Calculated properties

HSE06 predicts that a P(N) center (site 3 of 3) in hexagonal WMo4N5 in P-6m2 (site fraction 1/20) has a ΔE_sub of 0.81 eV. SOGGA11 gives a Zn(Pt) center in orthorhombic Mg5YPt in Cmcm (site fraction 1/6) (remark: doubtful: it includes the strain energy of another functional's geometry) a ΔE_sub of 2.28 eV. HSE06 predicts that Sb substituting for Ge (site 4 of 6) in SnGe11 in C2 (1 in 22) (remark: doubtful: it includes the strain energy of another functional's geometry) has a ΔE_sub of 0.56 eV. r²SCAN predicts that a Ge(Fe) center in tetrataenite (NiFe) (site fraction 1/16) has a ΔE_sub of -0.13 eV. r²SCAN gives a Br(B) center (site 1 of 2) in rhombohedral molybdenum diboride (site fraction 1/16) a ΔE_sub of 6.08 eV. PBEsol predicts that a Pb(Co) center in hexagonal Co3Si in P63/mmc (site fraction 1/18) has a ΔE_sub of 3.78 eV. BLYP predicts that an O(S) center (site 2 of 3) in orthorhombic CZSiS (site fraction 1/16) (remark: doubtful: it includes the strain energy of another functional's geometry) has a ΔE_sub of -1.60 eV. PBEsol predicts that a Mo(Sb) center in orthorhombic Cu3SbTe4 in Pmn21 (site fraction 1/4) has a ΔE_sub of 1.09 eV. PBEsol+D3(BJ) predicts that Ca substituting for Na in CsNaPH in P3m1 (1 in 9) (remark: doubtful: it includes the strain energy of another functional's geometry) has a ΔE_sub of 0.14 eV. r²SCAN+SOC predicts that a P(Te) center (site 3 of 3) in trigonal Zr5Te6 in P-3m1 (site fraction 1/18) (remark: doubtful: it includes the strain energy of another functional's geometry) has a ΔE_sub of -0.14 eV. PBEsol gives an As(N) center (site 4 of 4) in monoclinic GaAl3N4 in Cc (site fraction 1/16) a ΔE_sub of 5.05 eV. optPBE-vdW gives a Hg(Ga) center (5-fold site) in orthorhombic La2Pt4Ga3Si in C222 (site fraction 1/9) (remark: doubtful: it includes the strain energy of another functional's geometry) a ΔE_sub of 1.44 eV. r²SCAN+rVV10 predicts that P substituting for S (site 2 of 2) in Cu2B2S3Se in C2 (1 in 12) has a ΔE_sub of 1.15 eV. HSE06 gives Bi substituting for Ti in TiRh3 in Pm-3m (1 in 8) (remark: doubtful) a ΔE_sub of 2.49 eV. MS-PBEl gives a Fe(Zn) center (site 5 of 5) in triclinic CdZn5S2Se4 in P1 (site fraction 1/10) (remark: doubtful: it includes the strain energy of another functional's geometry) a ΔE_sub of 0.98 eV. PET-OMat-S (machine-learned potential) gives Ti substituting for V in V2WFe in Fm-3m (1 in 16) a ΔE_sub of -0.17 eV.